Simulation summary

| Crystal | Space group | System | Theory | Remark | Result |
|---|---|---|---|---|---|
| the reaction O2* → 2 O* on Ru(0001) precovered with 5.9 CO per nm² | - | 1.02 nm² cell | optB88-vdW//rev-vdW-DF2 | the same calculation in rev-vdW-DF2 missed its lab check on clean surfaces' barriers; no saddle, as the path falls straight to the products | energy of the highest point on the proposed reaction path with respect to the isolated adsorbed products 3.62 eV |
| Mo(211) slab, initially bare, with N surface coverage of 1.0 atoms per square nanometre | - | reaction N(g) → N(surface), 0.97 nm^2 surface supercell | rev-vdW-DF2//r²SCAN+rVV10 | r2SCAN+rVV10 missed its lab check; r2SCAN+rVV10's magnetism here may be an artefact | mean energy of reaction for building up this coverage from zero -6.61 eV |
| tetragonal NbAl3 | No. 139 | D0₂₂, [100] uniaxial-stress tension (transverse and shear stresses zero) | DFT (r2SCAN) | past the first instability in r2SCAN | d_min(Nb–Al) at peak stress (neighbor pairs of the unstrained lattice) 2.78 Å; length of the longest original Nb–Al bond at the stress maximum 3.11 Å; minimum Al–Al distance at maximum stress among atoms that are neighbors in the unstrained crystal 2.83 Å; maximum Al-Al distance at maximum stress among pairs that are neighbors at zero strain 3.06 Å |
| InGaZnO4 in the amorphous phase | - | H atom (neighbours Zn at 1.62 Å (which has 3 O), In at 1.90 Å (5 O); nearest O at 2.70 and 2.80 Å) at interstitial H (charge -1; as H on metal; nearest metals Zn at 1.6 Å, In at 1.9 Å, Zn at 2.5 Å, Ga at 3.5 Å and Ga at 3.5 Å) | DFT (r2SCAN) | such values missed their lab check, which had only other elements; a learned potential made the glass; usually not the lowest form at this charge | nuclear quadrupole coupling constant C_Q of ²H 0.082 MHz; quadrupole asymmetry parameter η 0.16 |
| HCHO* decomposition to HCO* + H* over Ir(111) in the presence of coadsorbed ethylcyclopentadienyl (EtCp) at 1.9 nm⁻² | - | cell cross-section 1.61 nm^2 | rev-vdW-DF2 | this method missed its lab check on clean surfaces' barriers; any barrier to entering the layer is left out; the saddle is mainly another motion than the bond's breaking | transition-state level on the energy profile, with the gas-phase reactant as zero -0.88 eV |
| hydroxylated α-Al2O3 (0001) with a bridging OH density of 15.3 nm⁻² | - | reaction O-H* + InMe2(dmp) → O-InMe(dmp)* + CH4 (first ligand exchange; dmp = 3-dimethylaminopropyl), slab area 1.37 nm² per cell | HSE06-D3(BJ)//r²SCAN+rVV10 | not checked against measurements | net energy change from isolated reactants to isolated products -1.39 eV; overall reaction energy at the most favourable site found (isolated reactants → isolated products) -1.46 eV; ΔE_rxn from separated reactants to products still adsorbed on the surface -1.64 eV; gaseous product desorption energy 0.25 eV |
| InAlP2 (space group P-4m2) with 12.5% of the In atoms replaced by Mg (1.4×10²¹ cm⁻³) | - | ordered alloy, periodic dopants in charge state q = 0, undoped lattice parameters from r2SCAN | DFT (r2SCAN) | the same calculation in HSE06 missed its lab check | effect of spin-orbit interaction on the optical effective mass m*_opt (pure host, rigid bands, equal hole count) 4 % |
| InN | - | titanium incorporated on the indium sublattice, charge state +1, free-carrier scattering neglected, defect concentration 1 × 10²⁰ cm⁻³, directionally averaged | PBEsol (partly with r²SCAN force constants) + T-matrix and Boltzmann transport | the same calculation in r2SCAN missed its lab check on dopants that give free carriers; the defect's scattering is probably a little low; from a small supercell, whose images affect the defect strongly; the host's gap nearly or wholly closes in this functional | κ_ph at T = 200 K 97.4 W/(m·K); κ_ph at T = 400 K 48.9 W/(m·K); κ_ph at T = 600 K 32.9 W/(m·K) |
| Ge | - | substitutional phosphorus complexed with substitutional phosphorus, N↑ − N↓ equivalent to 1 μB at q = +1 and 0 μB at q = 0 | r²SCAN + one-dimensional multiphonon theory with HSE06 coupling | the pair isn't bound at some charges; from an extrapolated curve; other routes probably dominate; depends on where the coupling is taken; such values missed their lab check badly, and real capture can be far faster | σ_p (direct multiphonon, 300 K, q = 0) 5.9e-21 cm² |
| (101) face of α-cristobalite (SiO2) bearing 4.9 single silanols (≡Si–OH) per square nanometre | - | reaction O-AlEt2* + H2 → O-AlHEt* + C2H6 (co-reactant's ligand exchange; following O-H* + AlEt3 → O-AlEt2* + C2H6; the grafted Al is bonded to one O and one OH of the surface), slab area 1.63 nm² per cell | r²SCAN+rVV10 | not checked against measurements | reactant adsorption energy (negative if bound) -0.08 eV; net energy change from isolated reactants to isolated products -0.23 eV; overall reaction energy at the most favourable site found (isolated reactants → isolated products) -0.39 eV; ΔE_rxn from separated reactants to products still adsorbed on the surface 0.13 eV |
| gas-phase reaction MoH2Cp2 + SiF(OH)(OSiH3)2 → MoH(OSiF(OSiH3)2)Cp2 + H2 | - | second reactant: a molecular model of a silanol beside a fluoride; surface modeled: silica | ωB97X-D3(BJ) | - | first reactant's reacting Mo–H bond length 1.67 Å; Mayer bond order of the reacting Mo-H bond in the first reactant 0.84; Hirshfeld stockholder charge of the first reactant's molybdenum atom 0.35 e; length of the reacting H–O bond in the second reactant 0.96 Å; Mayer bond order of the second reactant's reacting hydrogen–oxygen bond 0.93 |
| sinoite (Si2N2O) | - | antisite nitrogen on the oxygen sublattice complexed with fluorine incorporated on the oxygen sublattice, charge +1, spin 1/2, about Cs symmetry, nucleus: Si with 1 O at 1.62 Å and 3 N at 1.71 to 1.74 Å, 4.18 Å from the atom with the most spin, mean of 2 alike | r²SCAN on HSE06 geometries | the isotropic part lacks core polarization | ²⁹Si isotropic hf coupling (A_xx + A_yy + A_zz)/3 -3.48 MHz; A_dip(²⁹Si) (A∥ = A_iso + 2A_dip) -0.55 MHz |